Relaxed structures from a DFT study of Ge on Si's site at the Si core of the Frank partial of vacancy type in SiC (P63mc)

They can include metastable forms and reference structures, such as a clean host or a free molecule. Learned potentials proposed many of the starting structures, and made any amorphous part.

The defect in the dipole's cell (C360GeSi359), relaxed in r2SCAN:
720
Lattice="15.9459 -19.0004 0.0069 16.0182 19.0004 0.1043 0 0 12.3107" pbc="T T T"
Si 19.472 -8.437 0.049
C 21.251 -9 0.052
C 14.196 -6.486 0.05
C 19.479 -6.55 0.072
Si 15.982 -5.929 0.069
Si 21.234 -5.871 0.074
C 16.031 -4.059 0.106
C 21.25 -4.006 0.094
C 10.709 -3.705 0.068
Si 17.795 -3.438 0.111
Si 12.549 -3.335 0.104
Si 21.353 -0.914 0.147
C 8.989 2.863 0.12
Si 21.251 3.992 0.148
C 10.689 5.602 0.117
Si 7.117 5.743 0.066
C 16.012 5.929 0.124
C 21.277 5.854 0.107
Si 12.459 6.372 0.12
Si 17.771 6.571 0.116
C 7.126 7.65 0.065
C 12.469 8.25 0.097
C 17.769 8.464 0.091
Si 10.66 8.677 0.087
Si 15.992 9.077 0.091
C 10.663 10.558 0.065
C 17.873 -1.565 0.152
C 12.692 -1.51 0.188
Si 10.982 -0.87 0.237
Si 16.134 -0.935 0.163
C 16.128 0.93 0.195
Si 14.392 1.549 0.209
Si 19.543 1.551 0.225
C 14.296 3.409 0.164
C 19.495 3.422 0.158
Si 10.735 3.743 0.155
Si 16.034 4.056 0.154
C 11.044 0.918 0.296
C 21.281 0.916 0.307
Si 9.224 1.023 0.399
Si 6.354 0.232 1.222
C 4.491 -0.356 1.343
C 25.293 0.538 1.337
C 7.998 -3.314 1.405
C 2.626 -2.9 1.442
Si 4.455 -2.304 1.416
Si 0.788 0.325 1.423
C 16.782 -16.752 1.467
C 18.617 -14.201 1.519
C 13.236 -14.029 1.499
Si 15.034 -13.484 1.512
Si 20.406 -13.52 1.547
C 15.043 -11.566 1.542
C 9.731 -11.092 1.517
Si 13.287 -10.818 1.536
C 7.945 -8.382 1.5
Si 11.514 -8.143 1.538
C 6.164 -5.671 1.475
Si 7.969 -5.221 1.461
Ge 24.274 -1.114 1.545
C 30.891 -0.305 1.535
Si 27.203 0.554 1.475
C 6.348 2.284 1.479
Si 2.663 2.878 1.468
C 20.401 -11.59 1.574
Si 18.607 -10.997 1.561
C 18.597 -9.098 1.581
C 13.266 -8.927 1.554
C 23.924 -8.752 1.601
Si 16.829 -8.457 1.577
Si 22.117 -8.31 1.596
C 16.844 -6.568 1.604
C 22.116 -6.442 1.611
C 11.519 -6.262 1.556
Si 18.609 -5.938 1.614
Si 13.339 -5.83 1.592
Si 23.862 -5.718 1.601
C 18.646 -4.065 1.643
C 13.398 -3.982 1.639
C 23.839 -3.895 1.598
Si 20.397 -3.407 1.643
Si 9.817 -3.009 1.61
Si 25.511 -3.028 1.592
C 29.108 -2.934 1.565
C 27.375 2.539 1.561
Si 29.193 3.037 1.574
Si 8.038 3.305 1.632
Si 23.879 3.809 1.577
C 8.029 5.215 1.618
C 23.933 5.654 1.588
Si 25.755 6.011 1.6
Si 9.777 6.093 1.647
Si 20.416 6.511 1.643
C 9.797 7.977 1.629
Si 7.981 8.37 1.606
C 15.124 8.421 1.635
C 20.418 8.393 1.621
Si 23.994 8.729 1.608
Si 13.33 8.938 1.631
Si 18.655 9.078 1.625
C 13.319 10.838 1.608
C 18.641 10.977 1.606
Si 11.511 11.293 1.602
Si 22.202 11.419 1.601
Si 16.857 11.633 1.603
C 11.495 13.209 1.589
C 16.84 13.556 1.582
Si 13.216 14.085 1.58
Si 18.637 14.175 1.575
Si 14.971 16.756 1.553
Si 15.183 -3.417 1.651
C 15.278 -1.553 1.699
C 20.491 -1.545 1.684
Si 13.551 -0.915 1.725
Si 18.732 -0.938 1.695
Si 16.961 1.562 1.733
C 11.681 3.32 1.706
C 16.898 3.438 1.697
C 22.095 3.362 1.691
Si 13.412 3.988 1.698
Si 18.643 4.056 1.692
C 13.373 5.839 1.664
C 18.642 5.932 1.659
Si 15.126 6.535 1.659
C 9.95 -1.179 1.805
C 13.57 0.926 1.758
C 18.698 0.927 1.753
Si 11.83 1.505 1.809
Si 22.174 1.516 1.886
C 8.765 -0.068 2.047
C 7.281 -0.558 2.61
Si 24.484 1.298 2.83
Si 7.179 -2.508 2.899
Si 3.564 0.306 2.916
C 14.041 -16.688 3.003
Si 15.873 -16.096 3.012
C 15.914 -14.171 3.046
Si 12.384 -13.291 3.043
Si 8.847 -7.845 3.04
C 8.832 -5.946 3.018
Si 5.312 -4.945 3.006
C 5.344 -3.001 2.966
C 1.716 -0.324 2.952
C 28.06 -0.264 3.037
C 3.585 2.237 2.998
Si 5.404 2.907 3.026
Si 17.713 -13.556 3.062
C 17.717 -11.637 3.093
C 12.384 -11.378 3.07
Si 15.943 -10.968 3.087
Si 21.264 -10.888 3.122
Si 10.637 -10.564 3.06
C 15.935 -9.073 3.109
C 21.251 -9 3.13
C 10.6 -8.673 3.07
Si 14.178 -8.364 3.101
Si 19.472 -8.437 3.127
Si 24.798 -8.047 3.141
C 14.196 -6.486 3.128
C 24.799 -6.175 3.139
Si 15.982 -5.929 3.147
Si 10.661 -5.569 3.095
Si 26.523 -5.28 3.138
C 10.709 -3.705 3.145
Si 22.985 -3.327 3.146
C 26.496 -3.349 3.133
Si 28.159 -2.334 3.099
Si 29.96 0.359 3.071
C 24.701 3.11 3.099
Si 26.547 3.336 3.111
C 5.382 4.87 3.079
C 26.604 5.256 3.135
Si 7.117 5.743 3.144
Si 23.075 6.335 3.139
C 7.126 7.65 3.142
C 23.077 8.209 3.145
C 10.663 10.558 3.143
C 21.303 10.85 3.143
C 15.974 10.981 3.147
Si 14.174 11.55 3.142
Si 19.538 11.588 3.141
C 14.146 13.493 3.122
C 19.527 13.509 3.118
Si 15.927 14.188 3.117
C 15.901 16.118 3.095
Si 17.726 16.751 3.083
C 19.479 -6.55 3.15
Si 21.233 -5.871 3.154
C 16.031 -4.059 3.184
C 21.249 -4.007 3.174
Si 17.795 -3.438 3.189
Si 12.549 -3.335 3.182
C 17.873 -1.565 3.229
C 23.127 -1.442 3.16
Si 16.134 -0.935 3.24
Si 21.35 -0.914 3.236
C 8.989 2.863 3.198
C 14.296 3.409 3.242
C 19.494 3.423 3.235
Si 10.735 3.743 3.233
Si 21.25 3.992 3.225
Si 16.034 4.056 3.232
C 10.689 5.602 3.195
C 16.012 5.929 3.202
C 21.277 5.854 3.184
Si 12.459 6.372 3.198
Si 17.771 6.571 3.194
C 12.469 8.25 3.175
C 17.769 8.464 3.169
Si 10.66 8.677 3.165
Si 21.321 8.96 3.156
Si 15.992 9.077 3.169
C 12.693 -1.51 3.266
Si 10.982 -0.87 3.315
C 16.128 0.93 3.273
Si 14.392 1.55 3.287
Si 19.541 1.552 3.302
C 11.044 0.918 3.373
C 21.277 0.917 3.384
Si 9.224 1.023 3.477
Si 6.354 0.232 4.3
C 4.491 -0.356 4.421
C 25.253 0.46 4.419
C 16.782 -16.752 4.545
Si 7.969 -5.221 4.539
C 7.998 -3.314 4.483
C 2.626 -2.9 4.52
Si 4.455 -2.304 4.494
Si 0.787 0.325 4.501
Si 2.663 2.878 4.546
C 18.617 -14.201 4.597
C 13.233 -14.035 4.577
Si 15.031 -13.486 4.59
Si 20.406 -13.52 4.625
C 15.042 -11.568 4.62
C 9.731 -11.093 4.595
Si 18.607 -10.997 4.639
Si 13.286 -10.819 4.614
C 13.265 -8.927 4.632
C 7.945 -8.382 4.578
Si 11.514 -8.143 4.616
C 11.519 -6.262 4.634
C 6.164 -5.671 4.553
C 29.108 -2.934 4.643
Si 24.222 -1.106 4.629
C 30.891 -0.305 4.613
Si 27.182 0.534 4.553
C 6.348 2.284 4.556
C 27.364 2.524 4.638
Si 14.97 16.755 4.63
C 20.4 -11.59 4.652
C 18.597 -9.098 4.659
C 23.924 -8.752 4.679
Si 16.829 -8.457 4.655
Si 22.117 -8.31 4.674
C 16.843 -6.568 4.682
C 22.117 -6.442 4.689
Si 18.609 -5.938 4.692
Si 13.339 -5.83 4.67
Si 23.866 -5.719 4.681
C 18.645 -4.065 4.722
C 13.398 -3.982 4.717
C 23.845 -3.901 4.68
Si 15.183 -3.417 4.728
Si 20.394 -3.407 4.722
Si 9.817 -3.009 4.688
Si 25.494 -2.981 4.672
Si 29.187 3.029 4.651
Si 8.038 3.305 4.71
Si 23.878 3.808 4.657
C 8.029 5.215 4.696
C 23.933 5.654 4.667
C 13.373 5.839 4.741
C 18.642 5.932 4.736
Si 25.754 6.01 4.678
Si 9.777 6.093 4.725
Si 15.127 6.535 4.737
Si 20.415 6.511 4.721
C 9.797 7.977 4.706
Si 7.982 8.37 4.684
C 15.124 8.421 4.712
C 20.418 8.393 4.699
Si 23.994 8.728 4.686
Si 13.33 8.938 4.709
Si 18.655 9.078 4.703
C 13.32 10.838 4.685
C 18.641 10.977 4.684
Si 11.511 11.292 4.681
Si 22.202 11.419 4.679
Si 16.857 11.633 4.681
C 11.497 13.207 4.669
C 16.84 13.556 4.66
Si 13.216 14.086 4.658
Si 18.637 14.175 4.653
C 15.278 -1.553 4.777
C 20.484 -1.545 4.767
Si 13.551 -0.915 4.803
Si 18.729 -0.938 4.775
C 13.57 0.926 4.836
C 18.697 0.928 4.831
Si 16.96 1.562 4.811
C 11.681 3.32 4.784
C 16.897 3.439 4.775
C 22.094 3.362 4.769
Si 13.412 3.988 4.775
Si 18.643 4.056 4.77
C 9.95 -1.179 4.883
Si 11.83 1.505 4.887
Si 22.167 1.515 4.961
C 8.765 -0.068 5.124
C 7.281 -0.558 5.688
Si 24.477 1.278 5.907
C 5.344 -3.001 6.044
Si 7.179 -2.508 5.977
C 1.716 -0.324 6.03
Si 3.564 0.306 5.993
C 14.039 -16.69 6.08
Si 15.872 -16.097 6.09
C 15.912 -14.172 6.124
Si 17.712 -13.556 6.139
Si 12.381 -13.294 6.121
C 12.383 -11.381 6.147
Si 10.637 -10.565 6.137
C 10.6 -8.674 6.148
Si 8.847 -7.845 6.117
C 8.832 -5.946 6.096
Si 5.312 -4.945 6.084
C 28.056 -0.269 6.115
Si 29.958 0.357 6.148
C 3.585 2.237 6.076
Si 5.403 2.907 6.104
C 17.716 -11.637 6.171
Si 15.942 -10.969 6.164
Si 21.264 -10.888 6.199
C 15.935 -9.073 6.186
C 21.251 -9 6.207
Si 14.178 -8.364 6.179
Si 19.473 -8.436 6.204
Si 24.799 -8.047 6.219
C 14.196 -6.487 6.206
C 19.48 -6.549 6.228
C 24.801 -6.177 6.217
Si 15.982 -5.929 6.224
Si 21.235 -5.869 6.231
Si 10.661 -5.569 6.173
Si 26.521 -5.273 6.213
C 10.709 -3.705 6.223
Si 22.991 -3.321 6.216
C 26.493 -3.343 6.206
Si 28.156 -2.335 6.177
C 23.154 -1.425 6.196
C 24.698 3.096 6.172
Si 26.543 3.328 6.188
C 5.382 4.869 6.157
C 26.601 5.251 6.212
Si 7.117 5.743 6.222
Si 23.074 6.335 6.217
C 7.126 7.65 6.22
C 23.076 8.209 6.223
C 17.769 8.464 6.246
Si 10.66 8.676 6.243
Si 21.321 8.959 6.233
Si 15.992 9.077 6.246
C 10.663 10.557 6.221
C 21.303 10.85 6.221
C 15.974 10.981 6.224
Si 14.174 11.55 6.22
Si 19.538 11.588 6.218
C 14.147 13.493 6.2
C 19.527 13.509 6.196
Si 15.928 14.188 6.195
C 15.901 16.118 6.172
Si 17.726 16.751 6.16
C 16.03 -4.059 6.261
C 21.252 -4.002 6.251
Si 17.794 -3.438 6.267
Si 12.549 -3.335 6.26
C 17.871 -1.565 6.308
C 12.692 -1.51 6.343
Si 16.132 -0.935 6.318
Si 21.358 -0.915 6.309
C 8.989 2.863 6.275
C 14.296 3.409 6.319
C 19.494 3.422 6.313
Si 10.735 3.743 6.31
Si 21.25 3.992 6.303
Si 16.034 4.056 6.31
C 10.689 5.602 6.272
C 16.011 5.929 6.28
C 21.276 5.854 6.262
Si 12.459 6.372 6.275
Si 17.771 6.571 6.271
C 12.469 8.25 6.253
Si 10.981 -0.87 6.392
C 16.127 0.93 6.351
Si 14.391 1.55 6.365
Si 19.541 1.551 6.38
C 11.044 0.918 6.451
C 21.277 0.915 6.461
Si 9.224 1.023 6.555
Si 6.354 0.232 7.378
C 4.491 -0.356 7.499
C 25.256 0.461 7.498
C 16.781 -16.753 7.623
C 6.164 -5.671 7.631
Si 7.969 -5.221 7.616
C 7.998 -3.314 7.561
C 2.626 -2.9 7.598
Si 4.455 -2.305 7.572
Si 0.787 0.324 7.578
Si 27.183 0.532 7.632
C 6.348 2.284 7.634
Si 2.663 2.877 7.623
C 18.617 -14.201 7.674
C 13.232 -14.036 7.654
Si 15.031 -13.487 7.667
Si 20.405 -13.52 7.703
C 15.041 -11.569 7.697
C 20.4 -11.59 7.729
C 9.73 -11.094 7.673
Si 18.607 -10.997 7.717
Si 13.285 -10.82 7.691
C 18.597 -9.098 7.736
C 13.265 -8.928 7.71
Si 16.829 -8.457 7.732
C 7.945 -8.382 7.656
Si 11.514 -8.144 7.693
C 11.519 -6.262 7.712
Si 13.339 -5.83 7.747
Si 25.497 -2.98 7.747
C 29.108 -2.934 7.72
Si 24.228 -1.106 7.695
C 30.89 -0.306 7.69
C 27.364 2.523 7.716
Si 29.186 3.028 7.729
Si 23.877 3.803 7.732
C 23.932 5.65 7.743
C 11.496 13.21 7.744
C 16.84 13.556 7.737
Si 13.216 14.086 7.735
Si 18.637 14.175 7.73
Si 14.97 16.755 7.708
C 23.924 -8.753 7.756
Si 22.118 -8.31 7.751
C 16.844 -6.568 7.76
C 22.118 -6.441 7.766
Si 18.61 -5.938 7.77
Si 23.866 -5.717 7.756
C 18.646 -4.065 7.799
C 13.398 -3.982 7.794
C 23.845 -3.897 7.753
Si 15.182 -3.417 7.806
Si 20.396 -3.406 7.798
Si 9.817 -3.009 7.765
C 20.489 -1.545 7.84
Si 8.038 3.305 7.788
C 22.093 3.361 7.846
Si 18.643 4.056 7.847
C 8.029 5.215 7.774
C 13.373 5.839 7.819
C 18.642 5.932 7.814
Si 25.754 6.007 7.756
Si 9.777 6.093 7.803
Si 15.126 6.535 7.814
Si 20.415 6.511 7.799
C 9.797 7.977 7.784
Si 7.981 8.369 7.761
C 15.124 8.421 7.79
C 20.417 8.393 7.777
Si 23.994 8.728 7.763
Si 13.33 8.938 7.787
Si 18.655 9.078 7.781
C 13.319 10.839 7.763
C 18.641 10.977 7.761
Si 11.51 11.294 7.757
Si 22.202 11.419 7.757
Si 16.857 11.633 7.759
C 15.277 -1.553 7.855
Si 13.551 -0.915 7.881
Si 18.731 -0.938 7.851
C 13.57 0.926 7.913
C 18.698 0.927 7.909
Si 16.961 1.562 7.889
C 11.681 3.32 7.862
C 16.897 3.438 7.852
Si 13.412 3.988 7.853
C 9.95 -1.179 7.96
Si 11.83 1.505 7.965
Si 22.168 1.515 8.039
C 8.765 -0.068 8.202
C 7.281 -0.558 8.766
Si 24.477 1.278 8.984
C 5.344 -3.001 9.121
Si 7.179 -2.508 9.055
C 1.716 -0.324 9.107
Si 3.564 0.306 9.071
C 14.039 -16.69 9.158
Si 15.872 -16.097 9.167
C 15.912 -14.172 9.201
Si 17.712 -13.556 9.217
Si 12.381 -13.294 9.198
C 17.716 -11.637 9.248
C 12.383 -11.381 9.225
Si 15.942 -10.969 9.242
Si 10.637 -10.565 9.215
C 10.6 -8.673 9.226
Si 8.847 -7.845 9.195
C 8.832 -5.946 9.173
Si 5.312 -4.945 9.162
C 28.058 -0.269 9.193
Si 29.959 0.357 9.226
C 3.585 2.237 9.153
Si 5.403 2.907 9.181
C 24.698 3.096 9.249
C 5.382 4.869 9.235
C 15.901 16.117 9.25
Si 17.726 16.751 9.238
Si 21.264 -10.888 9.277
C 15.935 -9.073 9.264
C 21.251 -9 9.285
Si 14.178 -8.364 9.256
Si 19.473 -8.436 9.282
Si 24.799 -8.047 9.295
C 14.196 -6.487 9.283
C 19.48 -6.548 9.305
C 24.801 -6.177 9.293
Si 15.982 -5.929 9.302
Si 21.235 -5.869 9.308
Si 10.661 -5.569 9.25
Si 26.521 -5.273 9.289
C 16.03 -4.059 9.339
C 21.253 -4.002 9.328
C 10.709 -3.705 9.301
Si 17.794 -3.438 9.344
Si 12.549 -3.335 9.338
Si 22.991 -3.321 9.29
C 26.493 -3.343 9.283
Si 28.156 -2.335 9.254
C 23.154 -1.425 9.259
Si 26.543 3.328 9.266
C 26.601 5.251 9.29
C 10.689 5.602 9.35
Si 7.117 5.743 9.299
C 21.276 5.854 9.339
Si 23.074 6.335 9.293
Si 17.771 6.571 9.349
C 7.126 7.65 9.298
C 23.076 8.209 9.3
C 12.469 8.25 9.33
C 17.769 8.464 9.324
Si 10.66 8.676 9.32
Si 21.321 8.96 9.311
Si 15.992 9.078 9.324
C 10.663 10.557 9.298
C 21.303 10.85 9.298
C 15.974 10.981 9.302
Si 14.174 11.55 9.297
Si 19.538 11.588 9.296
C 14.147 13.493 9.277
C 19.527 13.509 9.274
Si 15.928 14.188 9.272
C 17.872 -1.565 9.384
C 12.692 -1.51 9.421
Si 16.133 -0.935 9.395
Si 21.358 -0.915 9.384
C 16.127 0.93 9.428
Si 14.391 1.55 9.442
C 8.989 2.863 9.353
C 14.296 3.409 9.397
C 19.494 3.422 9.391
Si 10.735 3.743 9.388
Si 21.25 3.992 9.381
Si 16.034 4.056 9.388
C 16.012 5.929 9.357
Si 12.459 6.372 9.353
Si 10.981 -0.87 9.47
C 11.044 0.918 9.529
C 21.279 0.915 9.54
Si 19.542 1.551 9.458
Si 9.224 1.023 9.632
Si 6.354 0.232 10.455
C 7.998 -3.314 10.638
Si 4.455 -2.304 10.649
C 4.491 -0.356 10.576
C 25.256 0.461 10.575
C 16.782 -16.752 10.7
C 13.233 -14.035 10.732
Si 15.031 -13.486 10.745
C 7.945 -8.382 10.733
C 6.164 -5.671 10.708
Si 7.969 -5.221 10.694
C 2.626 -2.9 10.675
Si 0.788 0.325 10.655
Si 27.184 0.533 10.709
C 6.348 2.284 10.712
Si 2.663 2.878 10.701
C 18.617 -14.201 10.752
Si 20.406 -13.52 10.78
C 15.041 -11.568 10.775
C 20.4 -11.59 10.807
C 9.731 -11.093 10.75
Si 18.607 -10.997 10.794
Si 13.286 -10.819 10.768
C 18.597 -9.098 10.814
C 13.265 -8.927 10.787
C 23.924 -8.752 10.834
Si 16.829 -8.457 10.81
Si 22.117 -8.31 10.829
Si 11.514 -8.143 10.771
C 16.844 -6.568 10.837
C 22.117 -6.442 10.843
C 11.519 -6.262 10.789
Si 18.609 -5.938 10.847
Si 13.339 -5.83 10.825
Si 23.866 -5.719 10.831
C 23.846 -3.901 10.827
Si 9.817 -3.009 10.843
Si 25.494 -2.981 10.823
C 29.109 -2.934 10.798
Si 24.222 -1.105 10.762
C 30.892 -0.305 10.767
C 27.365 2.524 10.794
Si 29.187 3.029 10.807
Si 23.877 3.81 10.807
C 23.932 5.655 10.819
Si 25.754 6.01 10.833
Si 7.982 8.37 10.839
Si 23.994 8.728 10.84
C 13.32 10.838 10.841
C 18.641 10.977 10.839
Si 11.511 11.292 10.834
Si 22.202 11.419 10.834
Si 16.857 11.633 10.836
C 11.497 13.207 10.82
C 16.84 13.556 10.815
Si 13.217 14.086 10.813
Si 18.637 14.175 10.808
Si 14.971 16.755 10.786
C 18.645 -4.065 10.876
C 13.398 -3.982 10.872
Si 15.183 -3.417 10.884
Si 20.395 -3.406 10.875
C 15.278 -1.553 10.932
C 20.485 -1.545 10.915
Si 18.729 -0.938 10.927
Si 8.038 3.305 10.865
C 11.681 3.32 10.939
C 16.898 3.438 10.93
C 22.094 3.362 10.924
Si 13.412 3.988 10.931
Si 18.643 4.056 10.925
C 8.029 5.215 10.851
C 13.373 5.839 10.897
C 18.642 5.932 10.892
Si 9.777 6.093 10.88
Si 15.127 6.535 10.892
Si 20.415 6.511 10.876
C 9.797 7.977 10.862
C 15.124 8.421 10.868
C 20.418 8.393 10.854
Si 13.33 8.938 10.864
Si 18.655 9.078 10.858
C 9.95 -1.179 11.038
Si 13.551 -0.915 10.958
C 13.57 0.926 10.991
C 18.698 0.928 10.987
Si 11.83 1.505 11.042
Si 16.961 1.562 10.967
Si 22.171 1.516 11.118
C 8.764 -0.068 11.28
C 7.281 -0.558 11.843
Si 7.179 -2.508 12.132
Si 3.564 0.306 12.149
Si 24.49 1.295 12.057
C 14.041 -16.689 12.236
Si 15.874 -16.096 12.245
Si 5.312 -4.945 12.239
C 5.344 -3.001 12.199
C 1.716 -0.324 12.185
C 3.585 2.237 12.231
C 15.914 -14.171 12.279
Si 17.713 -13.556 12.294
Si 12.384 -13.291 12.276
C 17.717 -11.637 12.326
C 12.384 -11.378 12.303
Si 15.943 -10.968 12.319
Si 10.637 -10.564 12.292
C 15.935 -9.073 12.341
C 10.6 -8.673 12.303
Si 14.178 -8.364 12.334
Si 8.847 -7.845 12.272
C 8.832 -5.946 12.251
Si 10.661 -5.569 12.328
Si 28.159 -2.334 12.332
C 23.13 -1.437 12.299
C 28.062 -0.266 12.271
Si 29.961 0.358 12.303
Si 5.404 2.907 12.259
C 24.7 3.111 12.322
Si 26.547 3.336 12.343
C 5.382 4.87 12.312
C 15.901 16.118 12.328
Si 17.726 16.751 12.316
Si 21.264 -10.888 12.354
Si 24.798 -8.047 12.374
C 24.799 -6.176 12.372
Si 26.523 -5.28 12.363
Si 22.987 -3.325 12.359
C 26.496 -3.348 12.356
C 26.603 5.256 12.367
Si 23.075 6.335 12.371
C 23.077 8.209 12.378
Si 21.321 8.96 12.389
C 21.303 10.85 12.376
C 15.974 10.981 12.38
Si 14.174 11.55 12.375
Si 19.538 11.588 12.374
C 14.146 13.493 12.355
C 19.527 13.509 12.352
Si 15.927 14.188 12.35
